Simulation summary

## CaCo2Si2 (I4/mmm)
MS0 results
formation energy per atom: -0.46 eV atom⁻¹

## HfPdNiAl (P63mc)
rSCAN results
formation energy per atom: -0.74 eV atom⁻¹

## ScSiS3 (P-31m)
rVV10 results
formation energy per atom: -1.35 eV atom⁻¹

## Hf6NiPt (Pm-3)
DFT-LDA results
formation energy per atom: -0.32 eV atom⁻¹

## La4YZr3Bi2Sb2 (C2)
PET-OMat-S (machine-learned potential) results
formation energy per atom: -0.70 eV atom⁻¹

## Rh4Pt6NiRu (P-1)
HSE results
remark: doubtful: it includes the strain energy of another functional's geometry
formation energy per atom: -0.07 eV atom⁻¹

## SrCaNI (P-3m1)
HSE results
formation energy per atom: -1.22 eV atom⁻¹

## PdNiIn2Bi (P3m1)
r²SCAN results
formation energy per atom: -0.17 eV atom⁻¹

## Hg2Cd2STe3 (Pmmm)
DFT-LDA results
remark: doubtful: it includes the strain energy of another functional's geometry
formation energy per atom: -0.20 eV atom⁻¹

## MnCrB4 (P6/mmm)
PET-OMat-S (machine-learned potential) results
formation energy per atom: -0.31 eV atom⁻¹

## TiTaRu2Al4 (P4mm)
HSE results
remark: doubtful: it includes the strain energy of another functional's geometry
formation energy per atom: -0.46 eV atom⁻¹

## GdTiO3 (P63/mmc)
GGA-PBEsol results
formation energy per atom: -3.26 eV atom⁻¹

## SrScFe4Ge4 (C2/m)
SCAN results
remark: doubtful: it includes the strain energy of another functional's geometry
formation energy per atom: -0.31 eV atom⁻¹

## SrLa2Cu3Ag3 (P-62m)
LAK results
remark: doubtful: it includes the strain energy of another functional's geometry
formation energy per atom: -0.13 eV atom⁻¹

## ZnIn2GeO6 (R3)
HSE results
formation energy per atom: -1.64 eV atom⁻¹

## KNaThCl6 (Cm)
r²SCAN results
remark: doubtful: it includes the strain energy of another functional's geometry
formation energy per atom: -2.32 eV atom⁻¹

## KLiTlAs (R3m)
RPA@r²SCAN results
formation energy per atom: -0.46 eV atom⁻¹

## MnRhCoAl (F-43m)
OFR2 results
formation energy per atom: -0.52 eV atom⁻¹

## Fe10Ga5Si (Immm)
WC results
remark: doubtful: it includes the strain energy of another functional's geometry
formation energy per atom: -0.14 eV atom⁻¹

## MgPtF6 (P-31c)
DFT-LDA results
remark: doubtful: it includes the strain energy of another functional's geometry
formation energy per atom: -2.41 eV atom⁻¹

## Mg3SnGe5P6 (Cm)
DFT-LDA results
remark: doubtful: it includes the strain energy of another functional's geometry
formation energy per atom: -0.20 eV atom⁻¹

## Nb3Ir2PdZnIn2 (Amm2)
MACE-MPA-0 (machine-learned potential) results
formation energy per atom: -0.34 eV atom⁻¹

## PbSnZnSe3 (P21/m)
SevenNet-0 (machine-learned potential) results
formation energy per atom: -0.51 eV atom⁻¹

## Ta2Co3NiSi4 (C222)
SevenNet-l3i5 (machine-learned potential) results
formation energy per atom: -0.53 eV atom⁻¹